intermetallic Cu2Au5Ga (No. 139) by DFT-r2SCAN → formation energy from the elements 0.0 eV per atom
yttrium scandium phosphide Y3ScP4 (No. 13) by DFT-r2SCAN → formation energy from the elements -1.8 eV per atom
intermetallic MgGa4 (No. 139) by DFT-r2SCAN → formation energy from the elements 0.0 eV per atom
strontium titanium molybdenum oxide Sr3TiMo2O9 (No. 5) by r2SCAN+U → formation energy from the elements -2.9 eV per atom
intermetallic ZrZn5 (No. 191) by DFT-r2SCAN → formation energy from the elements -0.2 eV per atom
C4H5N5O4 (No. 7) by r2SCAN+rVV10 → formation energy from the elements -0.1 eV per atom
intermetallic MgAgAuZn2 (No. 63) by DFT-r2SCAN → formation energy from the elements -0.2 eV per atom
Cu2P3O10 (No. 11) by DFT-r2SCAN → formation energy from the elements -1.8 eV per atom
lithium silver fluoride LiAg3F4 (No. 31) by DFT-r2SCAN → formation energy from the elements -1.6 eV per atom
Ra4TeI5 (No. 71) by r2SCAN+rVV10 → formation energy from the elements -1.9 eV per atom
cesium silver fluoride Cs3Ag2F9 (No. 164) by DFT-r2SCAN → formation energy from the elements -2.1 eV per atom
intermetallic YScZn6 (No. 123) by DFT-r2SCAN → formation energy from the elements -0.3 eV per atom
niobium vanadium oxide NbVO4 (No. 15) by r2SCAN+U → formation energy from the elements -2.8 eV per atom
thallium manganese gallium fluoride TlMnGaF6 (No. 149) by r2SCAN+U → formation energy from the elements -2.7 eV per atom
intermetallic BaLa5In6 (No. 10) by DFT-r2SCAN → formation energy from the elements -0.6 eV per atom
NiPdPtZn (I-4m2) by DFT-r2SCAN → formation energy from the elements -0.3 eV per atom
Fr2PbTe2 (Ibam) by r2SCAN+rVV10 → formation energy from the elements -0.9 eV per atom
BaSrCrAmO6 (No. 15) by r2SCAN+U → formation energy from the elements -2.9 eV per atom
yttrium copper aluminum silicide Y2Cu4AlSi3 (No. 115) by DFT-r2SCAN → formation energy from the elements -0.6 eV per atom
intermetallic SrMg2Ga (No. 129) by DFT-r2SCAN → formation energy from the elements -0.2 eV per atom
intermetallic Ba2Ag7Ga2 (No. 12) by DFT-r2SCAN → formation energy from the elements -0.2 eV per atom
calcium lanthanum selenide Ca4LaSe5 (No. 139) by r2SCAN+rVV10 → formation energy from the elements -2.3 eV per atom
Sr2AuGe (P4/mmm) by DFT-r2SCAN → formation energy from the elements -0.7 eV per atom
Na3CmCl6 (No. 146) by r2SCAN+rVV10 → formation energy from the elements -2.3 eV per atom